Relaxed structures from a DFT study of Re on Al's site in ScAl7N8 (Cm)

They can include metastable forms and reference structures, such as a clean host or a free molecule. Learned potentials proposed many of the starting structures, and made any amorphous part.

A periodic cell (Al27N32ReSc4, charge -3, net moment 3 μB), relaxed in HSE06:
64
Lattice="-5.0116 6.3218 5.4805 5.0116 6.3218 -5.4805 -5.0257 6.3218 -5.484" pbc="T T T"
Al -0.014 11.025 -8.156
N -0.645 9.456 -7.368
Al -2.52 9.465 -7.294
Al -2.452 12.642 -7.296
N -0.555 12.642 -7.282
Sc 0.057 9.238 -5.455
N -3.092 9.474 -5.466
N 2.137 9.526 -5.481
N -2.914 12.642 -5.459
N -3.092 15.811 -5.466
Re 0.46 6.32 -5.361
Al -5.025 9.48 -5.437
Sc -4.98 12.642 -5.416
Al -5.025 15.804 -5.437
Al 2.514 7.917 -4.551
Al -2.422 11.026 -4.57
N -0.543 11.073 -4.56
Al -2.422 14.258 -4.57
Al -2.612 7.846 -4.515
N -5.586 10.975 -4.477
N -5.586 14.309 -4.477
N -5.59 8.028 -4.431
N -5.59 17.257 -4.431
N -0.811 7.807 -4.349
N -3.05 11.029 -2.767
Al 0.049 11.046 -2.788
N -3.05 14.255 -2.767
N -3.14 4.736 -2.659
N 1.945 4.739 -2.676
Al 0.013 4.801 -2.727
Al 0.013 7.84 -2.727
Al -5.026 7.938 -2.676
N -3.14 7.905 -2.659
N 1.945 7.902 -2.676
Al -4.987 11.064 -2.691
Al -4.987 14.221 -2.691
N -0.55 12.642 -2.08
N -5.634 12.642 -1.961
Al -2.424 12.642 -1.96
N -5.657 9.507 -1.887
Al -2.425 3.172 -1.822
N -0.516 3.154 -1.812
Al -2.522 6.32 -1.803
N -0.63 6.32 -1.828
Al -7.532 9.498 -1.813
Al -2.425 9.468 -1.822
N -0.516 9.487 -1.813
Al -7.499 12.642 -1.8
N -2.476 12.642 -0.104
Al -4.99 6.32 0.04
N -2.874 9.437 -0.001
Sc -4.954 9.725 0.025
N -8.151 12.642 -0.019
Sc -0.253 12.642 -0.027
N -3.036 6.32 0.051
N -5.554 7.889 0.92
Al -2.498 11.046 0.929
Al -2.441 4.735 0.957
Al -2.441 7.906 0.957
Al -7.624 11.116 0.965
N -5.823 11.156 1.131
Al -4.963 7.917 2.692
N -3.074 4.735 2.751
N -3.075 7.905 2.751

A periodic cell (Al27N32ReSc4, charge -4, net moment 2 μB), relaxed in HSE06 with forces of up to 0.15 eV/Å left:
64
Lattice="-5.0116 6.3218 5.4805 5.0116 6.3218 -5.4805 -5.0257 6.3218 -5.484" pbc="T T T"
Al -0.004 11.005 -8.176
N -0.655 9.447 -7.388
Al -2.53 9.446 -7.309
Al -2.446 12.633 -7.32
N -0.547 12.633 -7.311
Re 0.546 6.312 -5.457
N 2.596 6.311 -5.465
Sc 0.084 9.217 -5.494
Al -5.025 9.496 -5.454
N -3.1 9.469 -5.493
N 2.167 9.529 -5.493
N -2.911 12.633 -5.486
Al -5.025 15.77 -5.454
N -3.1 15.797 -5.493
Sc -4.979 12.633 -5.437
Al -2.415 11.015 -4.593
N -0.538 11.066 -4.594
Al -2.415 14.251 -4.593
Al -2.61 7.842 -4.548
Al 2.547 7.931 -4.535
N -5.578 10.984 -4.472
N -5.578 14.282 -4.472
N -0.81 7.815 -4.407
N -5.563 8.047 -4.445
N -5.563 17.219 -4.445
Al 0.02 4.809 -2.79
Al 0.02 7.813 -2.79
N -3.033 10.995 -2.806
Al 0.002 11.043 -2.804
N -3.033 14.271 -2.806
N -3.132 4.732 -2.678
N 1.952 4.723 -2.686
Al -5.016 7.94 -2.695
N -3.132 7.891 -2.678
N 1.951 7.9 -2.685
Al -4.973 11.091 -2.648
Al -4.973 14.175 -2.648
N -0.617 12.633 -2.08
N -5.753 12.633 -2
N -0.624 6.311 -1.862
N -5.666 9.498 -1.908
Al -2.564 12.633 -1.871
Al -2.416 3.167 -1.846
N -0.515 3.166 -1.838
Al -2.513 6.311 -1.824
Al -7.541 9.498 -1.829
Al -2.416 9.456 -1.846
N -0.515 9.457 -1.838
Al -7.567 12.633 -1.82
Al -4.985 6.311 0.017
N -3.029 6.311 0.031
N -2.845 9.416 -0.013
Sc -4.927 9.727 -0.013
N -8.174 12.633 -0.027
Sc -0.279 12.633 -0.033
N -5.549 7.878 0.887
Al -2.464 11.013 0.945
Al -7.621 11.102 0.933
Al -2.433 4.735 0.957
Al -2.433 7.887 0.957
N -5.821 11.13 1.073
N -3.12 4.72 2.731
Al -5.009 7.901 2.677
N -3.12 7.903 2.731

A periodic cell (Al27N32ReSc4), relaxed in HSE06 with forces of up to 0.11 eV/Å left:
64
Lattice="-5.0116 6.3218 5.4805 5.0116 6.3218 -5.4805 -5.0257 6.3218 -5.484" pbc="T T T"
Al 0.001 11.048 -8.212
N -0.629 9.468 -7.413
Al -2.515 9.472 -7.323
Al -2.441 12.642 -7.3
N -0.531 12.642 -7.292
N -2.785 6.32 -5.471
N 1.939 6.32 -5.467
Al -5.01 9.466 -5.463
N -3.061 9.493 -5.473
Sc 0.031 9.503 -5.488
N 2.081 9.472 -5.474
N -2.969 12.642 -5.482
Al -5.01 15.818 -5.463
N -3.061 15.791 -5.473
Al 2.536 7.87 -4.555
N -5.589 7.953 -4.509
Al -2.503 7.955 -4.497
N -5.603 10.954 -4.521
Al -2.465 11.082 -4.546
N -0.581 11.155 -4.504
Al -2.465 14.202 -4.546
N -5.603 14.33 -4.521
N -5.589 17.331 -4.509
N -0.635 7.936 -4.405
Al -4.952 11.015 -2.783
Al -4.952 14.269 -2.783
N -3.104 4.725 -2.7
Al 0.071 4.743 -2.69
N 1.964 4.753 -2.717
Al -5.01 7.914 -2.731
N -3.104 7.916 -2.7
Al 0.072 7.897 -2.69
N 1.964 7.888 -2.717
N -3.056 11.04 -2.734
Al 0.012 11.083 -2.736
N -3.056 14.244 -2.734
N -5.565 12.642 -2.045
N -0.616 6.321 -1.934
N -5.64 9.494 -1.933
Al -7.447 12.642 -1.901
N -0.623 12.642 -1.906
Al -2.431 3.156 -1.818
N -0.522 3.152 -1.816
Al -2.509 6.32 -1.837
Al -7.526 9.49 -1.842
Al -2.431 9.484 -1.819
N -0.522 9.489 -1.816
Al -2.536 12.642 -1.802
Al -4.972 6.32 0.029
N -3.017 6.321 0.024
Sc -0.008 6.32 0.008
Sc -4.981 9.459 -0.007
N -2.931 9.49 0.006
Sc -9.924 12.642 -0.016
Re -5.433 12.64 -0.014
Al -2.455 4.715 0.948
Al -2.455 7.925 0.948
Al -2.475 11.091 0.925
N -5.592 7.807 0.976
Al -7.514 11.007 0.983
N -5.647 11.025 1.076
Al -5 7.879 2.745
N -3.093 4.746 2.752
N -3.093 7.895 2.752

A periodic cell (Al27N32ReSc4, charge -2), relaxed in HSE06 with forces of up to 0.11 eV/Å left:
64
Lattice="-5.0116 6.3218 5.4805 5.0116 6.3218 -5.4805 -5.0257 6.3218 -5.484" pbc="T T T"
Al 0.014 11.024 -8.165
N -0.655 9.465 -7.386
Al -2.534 9.453 -7.293
Al -2.456 12.642 -7.301
N -0.551 12.642 -7.302
Re 0.649 6.32 -5.453
Sc 0.026 9.292 -5.473
N -3.079 9.471 -5.467
N 2.11 9.52 -5.468
N -2.929 12.642 -5.47
N -3.08 15.814 -5.467
N 2.51 6.321 -5.428
Al -5.005 9.504 -5.442
Sc -4.998 12.642 -5.434
Al -5.006 15.78 -5.443
Al -2.44 11.036 -4.57
N -0.559 11.087 -4.553
Al -2.44 14.249 -4.569
Al -2.555 7.844 -4.531
Al 2.598 8.011 -4.466
N -5.605 10.986 -4.471
N -5.605 14.298 -4.471
N -0.732 7.774 -4.431
N -5.566 8.039 -4.445
N -5.566 17.246 -4.446
N -3.069 11.016 -2.776
Al 0.013 11.059 -2.772
N -3.069 14.269 -2.775
N -3.111 4.735 -2.678
N 1.931 4.731 -2.68
Al -0.003 4.795 -2.748
Al -0.003 7.846 -2.748
Al -4.997 7.939 -2.685
N -3.11 7.905 -2.679
N 1.931 7.91 -2.68
Al -5.007 11.081 -2.676
Al -5.007 14.204 -2.677
N -0.63 12.642 -2.024
N -0.625 6.32 -1.86
N -5.666 9.498 -1.905
N -5.672 12.643 -1.888
Al -2.526 12.642 -1.934
Al -2.436 3.169 -1.823
N -0.529 3.166 -1.817
Al -2.514 6.32 -1.813
Al -7.546 9.509 -1.812
Al -2.436 9.472 -1.823
N -0.529 9.475 -1.818
Al -7.522 12.642 -1.792
Al -5 6.321 0.031
N -3.046 6.32 0.036
N -2.9 9.441 0.012
Sc -4.983 9.674 0.007
N -8.136 12.642 -0.005
Sc -0.188 12.642 -0.012
N -5.57 7.877 0.928
Al -7.568 11.118 0.949
Al -2.463 4.749 0.964
Al -2.463 7.891 0.963
Al -2.415 10.952 1.014
N -5.745 11.188 1.05
Al -4.999 7.904 2.709
N -3.107 4.743 2.756
N -3.108 7.897 2.755

A periodic cell (Al27N32ReSc4, charge -2, net moment 2 μB), relaxed in HSE06:
64
Lattice="-5.0116 6.3218 5.4805 5.0116 6.3218 -5.4805 -5.0257 6.3218 -5.484" pbc="T T T"
Al -0.002 11.03 -8.159
N -0.644 9.46 -7.378
Al -2.521 9.46 -7.296
Al -2.452 12.642 -7.288
N -0.554 12.642 -7.288
Sc 0.014 9.259 -5.457
N -3.073 9.466 -5.463
N 2.095 9.497 -5.468
N -2.925 12.642 -5.457
N -3.073 15.818 -5.463
Re 0.503 6.318 -5.353
Al -5.006 9.479 -5.446
Sc -4.995 12.642 -5.409
Al -5.007 15.805 -5.447
Al -2.432 11.032 -4.568
N -0.55 11.075 -4.559
Al -2.432 14.253 -4.568
Al -2.589 7.837 -4.513
Al 2.562 7.945 -4.5
N -5.601 10.959 -4.492
N -5.601 14.325 -4.492
N -0.775 7.76 -4.365
N -5.581 8.019 -4.444
N -5.581 17.266 -4.445
N -3.061 11.029 -2.765
Al 0.046 11.05 -2.785
N -3.061 14.255 -2.766
N -3.128 4.734 -2.663
N 1.941 4.739 -2.675
Al 0.008 4.8 -2.711
Al 0.008 7.84 -2.712
Al -5.013 7.933 -2.678
N -3.128 7.907 -2.663
N 1.941 7.902 -2.675
Al -4.998 11.059 -2.714
Al -4.998 14.226 -2.715
N -0.567 12.642 -2.066
N -5.614 12.643 -1.966
Al -2.437 12.642 -1.975
N -5.655 9.503 -1.897
Al -2.439 3.166 -1.816
N -0.526 3.153 -1.814
Al -2.519 6.32 -1.802
N -0.628 6.32 -1.822
Al -7.532 9.502 -1.815
Al -2.438 9.474 -1.816
N -0.525 9.488 -1.815
Al -7.484 12.642 -1.808
N -2.542 12.643 -0.089
Al -4.993 6.321 0.035
N -3.041 6.32 0.048
N -2.915 9.465 0.011
Sc -4.996 9.705 0.024
N -8.135 12.642 -0.022
Sc -0.203 12.642 -0.034
N -5.562 7.888 0.921
Al -2.458 4.729 0.954
Al -2.458 7.911 0.954
Al -2.451 11.018 0.981
Al -7.601 11.125 0.967
N -5.787 11.202 1.117
Al -4.966 7.913 2.695
N -3.077 4.738 2.752
N -3.078 7.903 2.752

A periodic cell (Al27N32ReSc4, charge -3, net moment 1 μB), relaxed in HSE06 with forces of up to 0.16 eV/Å left:
64
Lattice="-5.0116 6.3218 5.4805 5.0116 6.3218 -5.4805 -5.0257 6.3218 -5.484" pbc="T T T"
Al -0.001 11.021 -8.162
N -0.651 9.461 -7.372
Al -2.528 9.461 -7.294
Al -2.454 12.642 -7.309
N -0.554 12.642 -7.296
Sc 0.065 9.261 -5.467
N -3.095 9.482 -5.47
N 2.149 9.539 -5.479
N -2.92 12.642 -5.472
N -3.095 15.803 -5.47
Re 0.537 6.321 -5.425
Al -5.021 9.501 -5.433
Sc -4.986 12.642 -5.428
Al -5.021 15.783 -5.433
Al -2.428 11.033 -4.57
N -0.55 11.083 -4.555
Al -2.428 14.252 -4.57
Al -2.593 7.85 -4.532
Al 2.552 7.958 -4.532
N -5.589 10.993 -4.461
N -5.589 14.291 -4.461
N -0.786 7.816 -4.392
N -5.573 8.044 -4.434
N -5.573 17.241 -4.434
Al 0.004 4.799 -2.75
Al 0.004 7.841 -2.75
N -3.05 11.022 -2.766
Al 0.029 11.053 -2.78
N -3.05 14.262 -2.766
N -3.127 4.735 -2.671
N 1.937 4.735 -2.689
Al -5.012 7.942 -2.681
N -3.127 7.906 -2.671
N 1.937 7.906 -2.689
Al -4.991 11.081 -2.66
Al -4.991 14.204 -2.661
N -0.592 12.642 -2.051
N -5.662 9.502 -1.892
N -5.681 12.643 -1.912
Al -2.483 12.642 -1.913
Al -2.421 3.177 -1.824
N -0.517 3.163 -1.814
Al -2.518 6.321 -1.813
N -0.628 6.321 -1.849
Al -7.539 9.501 -1.814
Al -2.42 9.464 -1.825
N -0.516 9.478 -1.814
Al -7.53 12.642 -1.791
Al -4.996 6.32 0.034
N -3.041 6.32 0.04
N -2.862 9.423 0.001
Sc -4.946 9.702 0.014
N -8.163 12.642 -0.01
N -2.474 12.642 -0.009
Sc -0.245 12.642 -0.009
N -5.562 7.88 0.925
Al -2.46 11.005 0.948
Al -7.605 11.113 0.949
Al -2.445 4.749 0.966
Al -2.444 7.891 0.966
N -5.798 11.147 1.089
Al -4.983 7.91 2.7
N -3.095 4.737 2.754
N -3.095 7.903 2.754

A periodic cell (Al27N32ReSc4, charge -1, net moment 3 μB), relaxed in HSE06:
64
Lattice="-5.0116 6.3218 5.4805 5.0116 6.3218 -5.4805 -5.0257 6.3218 -5.484" pbc="T T T"
Al -0.001 11.066 -8.207
N -0.649 9.506 -7.443
Al -2.517 9.475 -7.33
Al -2.447 12.642 -7.288
N -0.54 12.642 -7.286
Al -4.999 9.438 -5.455
Sc -0.012 9.374 -5.498
N -3.044 9.468 -5.471
N 2.06 9.455 -5.477
N -2.963 12.642 -5.467
Al -4.999 15.847 -5.455
N -3.043 15.816 -5.471
Sc -5.033 12.642 -5.391
Al 2.534 7.872 -4.552
Al -2.447 11.065 -4.552
Al -2.447 14.219 -4.552
N -5.587 7.922 -4.51
Al -2.461 7.928 -4.485
N -5.611 10.907 -4.529
N -0.569 11.124 -4.53
N -5.611 14.377 -4.529
N -5.587 17.362 -4.51
N -0.64 7.896 -4.295
Al -4.975 10.989 -2.769
Al 0.004 11.066 -2.76
Al -4.975 14.295 -2.77
N -3.108 4.736 -2.69
N 1.955 4.76 -2.707
Al -5.012 7.896 -2.726
N -3.108 7.905 -2.69
N 1.955 7.88 -2.707
N -3.059 11.035 -2.747
N -3.059 14.249 -2.747
Al 0.054 4.755 -2.633
Al 0.054 7.886 -2.634
N -5.6 12.643 -2.194
N -5.661 9.456 -1.963
Al -7.46 12.642 -1.946
N -0.616 12.642 -1.932
N -0.526 3.132 -1.79
Al -2.438 3.154 -1.814
Al -2.499 6.32 -1.812
N -0.608 6.32 -1.833
Al -7.529 9.487 -1.849
Al -2.438 9.486 -1.814
N -0.526 9.508 -1.79
Al -2.526 12.642 -1.829
Re -5.282 12.641 -0.158
Al -4.977 6.32 0.032
N -3.02 6.32 0.04
N -2.952 9.507 0.003
Sc -5.024 9.589 -0.018
Sc -9.907 12.642 -0.042
N -7.765 12.642 -0.032
N -3.042 12.642 -0.002
Al -2.467 4.693 0.935
Al -2.468 7.947 0.935
Al -2.477 11.089 0.928
N -5.581 7.838 0.951
Al -7.473 11.034 0.995
N -5.651 11.067 1.186
N -3.105 4.736 2.738
Al -5.008 7.896 2.72
N -3.105 7.904 2.738

A periodic cell (Al27N32ReSc4, charge +1, net moment 3 μB), relaxed in HSE06 with forces of up to 0.11 eV/Å left:
64
Lattice="-5.0116 6.3218 5.4805 5.0116 6.3218 -5.4805 -5.0257 6.3218 -5.484" pbc="T T T"
Al 0.002 11.061 -8.209
N -0.628 9.485 -7.413
Al -2.512 9.474 -7.327
Al -2.438 12.64 -7.293
N -0.531 12.64 -7.289
Al -4.998 9.446 -5.463
N -3.033 9.466 -5.465
Sc -0.004 9.457 -5.477
N 2.054 9.457 -5.481
N -2.967 12.64 -5.478
Al -4.998 15.835 -5.463
N -3.033 15.815 -5.465
Sc -5.034 12.64 -5.433
Al -2.458 11.076 -4.554
Al -2.458 14.204 -4.554
N -5.594 7.921 -4.52
Al -2.478 7.931 -4.485
Al 2.541 7.892 -4.541
N -5.61 10.925 -4.524
N -0.575 11.138 -4.508
N -5.61 14.356 -4.524
N -5.594 17.359 -4.52
N -0.603 7.828 -4.361
Al -4.952 10.974 -2.799
Al -4.952 14.307 -2.799
N -3.098 4.73 -2.707
N 1.959 4.755 -2.716
Al -5.009 7.897 -2.729
N -3.098 7.907 -2.707
N 1.959 7.882 -2.716
N -3.058 11.038 -2.743
Al 0.014 11.074 -2.741
N -3.058 14.243 -2.743
Al 0.063 4.759 -2.638
Al 0.063 7.878 -2.638
N -5.551 12.64 -2.057
N -0.616 6.319 -1.874
N -5.64 9.474 -1.933
Al -7.472 12.64 -1.949
Al -2.509 12.64 -1.86
N -0.614 12.64 -1.899
N -0.521 3.145 -1.811
Al -2.436 3.156 -1.819
Al -2.507 6.319 -1.821
Al -7.524 9.485 -1.847
Al -2.436 9.481 -1.819
N -0.521 9.492 -1.811
Re -5.219 12.64 -0.106
Al -4.973 6.318 0.03
N -3.021 6.319 0.03
Sc -5.015 9.502 0.004
N -2.958 9.501 0
Sc -9.878 12.64 -0.028
N -7.719 12.64 -0.04
N -3.136 12.64 -0.021
Al -2.466 4.704 0.93
Al -2.466 7.933 0.93
Al -2.47 11.066 0.94
N -5.586 7.82 0.972
Al -7.489 11.028 0.996
N -5.615 11.13 1.12
N -3.087 4.74 2.74
Al -4.997 7.885 2.739
N -3.087 7.897 2.74

A periodic cell (Al27N32ReSc4, charge +4), relaxed in DD-RSH-CAM with forces of up to 0.70 eV/Å left:
64
Lattice="-5.0116 6.3218 5.4805 5.0116 6.3218 -5.4805 -5.0257 6.3218 -5.484" pbc="T T T"
Al 0.022 11.07 -8.203
N -0.629 9.5 -7.404
Al -2.516 9.464 -7.314
Al -2.425 12.643 -7.296
N -0.523 12.642 -7.297
N -2.916 6.321 -5.478
N 1.796 6.322 -5.465
Al -4.997 9.483 -5.469
N -3.026 9.472 -5.466
Sc -0.009 9.543 -5.493
N 2.044 9.488 -5.482
N -2.977 12.642 -5.493
Al -4.998 15.802 -5.47
N -3.027 15.812 -5.465
Al -2.47 11.085 -4.565
Al -2.47 14.2 -4.565
N -0.56 7.731 -4.522
Al -2.601 7.907 -4.528
N -5.592 7.978 -4.504
Al 2.606 8.056 -4.458
N -5.613 10.965 -4.503
N -0.591 11.156 -4.492
N -5.614 14.32 -4.505
N -5.594 17.307 -4.504
Al -4.952 10.921 -2.804
Al -4.952 14.365 -2.806
N -3.073 4.724 -2.729
N 1.944 4.744 -2.721
Al -4.988 7.893 -2.723
N -3.072 7.917 -2.73
N 1.943 7.897 -2.722
N -3.084 11.043 -2.739
Al 0.025 11.079 -2.741
N -3.085 14.242 -2.738
Al 0.074 4.749 -2.621
Al 0.073 7.892 -2.625
N -0.62 6.321 -1.96
Al -2.475 12.642 -2.002
N -5.641 9.462 -1.925
Al -7.565 12.642 -1.851
N -0.634 12.642 -1.918
Al -2.433 3.163 -1.826
N -0.523 3.159 -1.834
Al -2.516 6.32 -1.84
Al -7.527 9.5 -1.832
Al -2.433 9.478 -1.827
N -0.523 9.481 -1.835
N -5.542 12.644 -1.756
Al -4.978 6.321 0.032
N -3.025 6.321 0.007
Sc -0.014 6.32 0.009
Sc -5.02 9.422 -0.014
N -2.967 9.475 -0.003
Sc -10.02 12.642 -0.013
Re -5.017 12.626 0.005
Al -2.47 4.748 0.939
Al -2.47 7.893 0.939
N -5.603 7.807 0.988
Al -2.408 10.908 1.022
Al -7.614 11.056 0.953
N -5.576 11.22 0.967
Al -4.987 7.884 2.739
N -3.07 4.758 2.759
N -3.07 7.883 2.758

A periodic cell (Al27N32ReSc4, charge +3, net moment 1 μB), relaxed in DD-RSH-CAM with forces of up to 0.17 eV/Å left:
64
Lattice="-5.0116 6.3218 5.4805 5.0116 6.3218 -5.4805 -5.0257 6.3218 -5.484" pbc="T T T"
Al 0.011 11.065 -8.212
N -0.628 9.496 -7.401
Al -2.516 9.472 -7.322
Al -2.432 12.642 -7.298
N -0.528 12.642 -7.297
N 1.827 6.32 -5.461
Al -5.001 9.475 -5.464
N -3.032 9.478 -5.466
Sc -0.009 9.53 -5.485
N 2.042 9.483 -5.484
N -2.978 12.642 -5.49
Al -5.001 15.809 -5.464
N -3.032 15.806 -5.466
Al -2.471 11.089 -4.555
Al -2.471 14.195 -4.555
N -0.591 7.761 -4.469
Al -2.556 7.92 -4.521
N -5.601 7.959 -4.515
Al 2.571 7.984 -4.506
N -5.612 10.96 -4.505
N -0.588 11.155 -4.49
N -5.612 14.323 -4.505
N -5.601 17.325 -4.515
Al -4.957 10.942 -2.793
Al -4.957 14.342 -2.793
N -3.084 4.726 -2.729
N 1.948 4.748 -2.725
Al -5 7.897 -2.731
N -3.084 7.915 -2.729
N 1.948 7.892 -2.725
N -3.08 11.044 -2.734
Al 0.02 11.083 -2.733
N -3.08 14.24 -2.734
Al 0.072 4.752 -2.639
Al 0.072 7.888 -2.639
N -0.622 6.32 -1.946
N -5.639 9.466 -1.92
Al -7.527 12.642 -1.877
Al -2.496 12.642 -1.93
N -0.635 12.642 -1.899
Al -2.439 3.163 -1.826
N -0.525 3.159 -1.83
Al -2.518 6.32 -1.842
Al -7.527 9.49 -1.841
Al -2.439 9.477 -1.826
N -0.525 9.482 -1.83
N -5.522 12.642 -1.834
Al -4.978 6.32 0.03
N -3.025 6.32 0.011
Sc -0.016 6.32 0.007
Sc -5.021 9.432 -0.005
N -2.97 9.479 -0.004
Sc -9.957 12.642 -0.012
N -7.845 12.642 -0.011
Re -5.08 12.642 -0.011
Al -2.468 4.734 0.937
Al -2.468 7.907 0.937
N -5.6 7.807 0.991
Al -7.567 11.042 0.96
Al -2.44 10.978 0.975
N -5.603 11.201 1.011
Al -4.992 7.88 2.748
N -3.073 4.756 2.756
N -3.073 7.885 2.756

A periodic cell (Al27N32ReSc4, charge +2, net moment 2 μB), relaxed in DD-RSH-CAM:
64
Lattice="-5.0116 6.3218 5.4805 5.0116 6.3218 -5.4805 -5.0257 6.3218 -5.484" pbc="T T T"
Al 0.001 11.06 -8.22
N -0.63 9.486 -7.412
Al -2.518 9.475 -7.326
Al -2.439 12.642 -7.298
N -0.53 12.642 -7.295
Re -0.227 6.318 -5.465
N 1.829 6.32 -5.468
Al -5.012 9.469 -5.461
N -3.046 9.484 -5.468
Sc 0.017 9.544 -5.498
N 2.063 9.477 -5.48
N -2.978 12.642 -5.487
Al -5.012 15.815 -5.461
N -3.046 15.8 -5.467
N -5.601 7.94 -4.524
N -0.594 7.86 -4.453
Al 2.545 7.917 -4.535
Al -2.518 7.954 -4.502
N -5.608 10.959 -4.508
Al -2.473 11.091 -4.546
N -0.59 11.16 -4.489
Al -2.473 14.193 -4.546
N -5.608 14.325 -4.508
N -5.601 17.344 -4.524
Al -4.957 10.978 -2.785
Al -4.957 14.306 -2.785
N -3.094 4.724 -2.722
Al 0.07 4.746 -2.657
N 1.952 4.751 -2.724
Al -5.01 7.902 -2.74
N -3.094 7.916 -2.721
Al 0.07 7.894 -2.658
N 1.952 7.89 -2.724
N -3.072 11.045 -2.73
Al 0.01 11.087 -2.729
N -3.072 14.239 -2.73
N -0.622 6.32 -1.946
N -5.642 9.476 -1.932
Al -7.484 12.642 -1.912
N -5.546 12.642 -1.909
Al -2.525 12.642 -1.852
N -0.634 12.642 -1.879
Al -2.437 3.157 -1.822
N -0.526 3.156 -1.824
Al -2.517 6.32 -1.841
Al -7.529 9.487 -1.845
Al -2.436 9.484 -1.823
N -0.526 9.484 -1.825
Al -4.98 6.32 0.033
N -3.023 6.32 0.015
Sc -0.016 6.32 0.003
Sc -4.995 9.418 -0.018
N -2.948 9.485 0
Sc -9.898 12.642 -0.015
N -7.737 12.642 -0.005
Al -2.461 4.724 0.941
Al -2.461 7.917 0.941
Al -2.466 11.045 0.946
N -5.602 7.802 0.991
Al -7.529 11.009 0.978
N -5.605 11.101 1.029
N -3.086 4.751 2.753
Al -5.002 7.875 2.752
N -3.086 7.888 2.753

A periodic cell (Al27N32ReSc4, charge +1, net moment 1 μB), relaxed in DD-RSH-CAM with forces of up to 0.10 eV/Å left:
64
Lattice="-5.0116 6.3218 5.4805 5.0116 6.3218 -5.4805 -5.0257 6.3218 -5.484" pbc="T T T"
Al 0.005 11.052 -8.213
N -0.624 9.475 -7.407
Al -2.511 9.475 -7.325
Al -2.434 12.64 -7.3
N -0.526 12.64 -7.293
N 1.9 6.319 -5.471
Al -5.005 9.464 -5.461
N -3.047 9.486 -5.47
Sc 0.027 9.506 -5.482
N 2.076 9.47 -5.479
N -2.967 12.641 -5.485
Al -5.005 15.817 -5.461
N -3.047 15.795 -5.47
Al 2.545 7.884 -4.552
N -5.587 7.944 -4.515
Al -2.497 7.955 -4.496
N -5.6 10.954 -4.514
Al -2.461 11.086 -4.547
N -0.579 11.153 -4.497
Al -2.461 14.195 -4.547
N -5.6 14.327 -4.514
N -5.587 17.337 -4.515
N -0.618 7.879 -4.418
Al -4.948 10.983 -2.789
Al -4.948 14.297 -2.789
N -3.097 4.723 -2.71
Al 0.075 4.745 -2.678
N 1.965 4.75 -2.721
Al -5.006 7.907 -2.733
N -3.097 7.914 -2.71
Al 0.075 7.892 -2.678
N 1.965 7.886 -2.721
N -3.059 11.044 -2.733
Al 0.015 11.081 -2.734
N -3.059 14.237 -2.733
N -5.558 12.64 -1.982
N -0.612 6.319 -1.935
N -5.635 9.484 -1.926
Al -7.481 12.64 -1.921
N -0.613 12.64 -1.89
Al -2.43 3.155 -1.82
N -0.52 3.152 -1.82
Al -2.506 6.319 -1.839
Al -7.522 9.484 -1.845
Al -2.43 9.482 -1.82
N -0.52 9.485 -1.82
Al -2.517 12.64 -1.82
Re -5.332 12.64 -0.053
Al -4.972 6.318 0.032
N -3.014 6.319 0.02
Sc -0.005 6.318 0.004
Sc -4.985 9.453 -0.001
N -2.936 9.488 0.002
Sc -9.9 12.641 -0.011
N -7.742 12.64 -0.009
Al -2.453 4.714 0.938
Al -2.453 7.923 0.938
Al -2.467 11.075 0.928
N -5.59 7.806 0.983
Al -7.509 11.004 0.985
N -5.629 11.081 1.062
N -3.084 4.745 2.747
Al -4.996 7.878 2.747
N -3.084 7.892 2.747

A periodic cell (Al27N32ReSc4, net moment 2 μB), relaxed in DD-RSH-CAM with forces of up to 0.11 eV/Å left:
64
Lattice="-5.0116 6.3218 5.4805 5.0116 6.3218 -5.4805 -5.0257 6.3218 -5.484" pbc="T T T"
Al -0.002 11.059 -8.202
N -0.636 9.485 -7.414
Al -2.516 9.477 -7.326
Al -2.443 12.642 -7.292
N -0.538 12.642 -7.285
Al -5.002 9.447 -5.457
Sc -0.002 9.418 -5.471
N -3.042 9.471 -5.466
N 2.058 9.457 -5.477
N -2.963 12.642 -5.472
Al -5.002 15.837 -5.457
N -3.042 15.813 -5.466
Sc -5.031 12.642 -5.425
Al 2.536 7.873 -4.552
Al -2.451 11.074 -4.552
Al -2.451 14.21 -4.552
N -5.591 7.935 -4.506
Al -2.473 7.93 -4.481
N -5.612 10.924 -4.524
N -0.572 11.131 -4.517
N -5.612 14.36 -4.524
N -5.591 17.349 -4.506
N -0.635 7.855 -4.333
Al -4.958 10.977 -2.795
Al -4.958 14.307 -2.795
N -3.109 4.732 -2.695
Al 0.055 4.761 -2.651
N 1.956 4.757 -2.711
Al -5.014 7.903 -2.721
N -3.109 7.908 -2.695
Al 0.055 7.879 -2.65
N 1.956 7.883 -2.711
N -3.06 11.04 -2.745
Al 0.009 11.071 -2.748
N -3.06 14.244 -2.745
N -5.586 12.642 -2.113
Al -7.489 12.642 -1.95
N -0.615 6.32 -1.86
N -5.647 9.477 -1.933
N -0.609 12.642 -1.918
N -0.526 3.142 -1.802
Al -2.438 3.156 -1.814
Al -2.505 6.32 -1.819
Al -7.527 9.485 -1.846
Al -2.437 9.484 -1.814
N -0.526 9.498 -1.802
Al -2.514 12.642 -1.832
Re -5.319 12.642 -0.174
Al -4.977 6.32 0.034
N -3.022 6.32 0.035
Sc -5.014 9.544 0.01
N -2.954 9.505 0.004
Sc -9.912 12.642 -0.024
N -7.76 12.642 -0.038
N -3.068 12.642 -0.013
Al -2.467 4.699 0.931
Al -2.467 7.942 0.931
Al -2.476 11.089 0.928
N -5.584 7.831 0.964
Al -7.485 11.033 0.999
N -5.646 11.108 1.147
N -3.098 4.736 2.736
Al -5.003 7.891 2.732
N -3.098 7.904 2.736
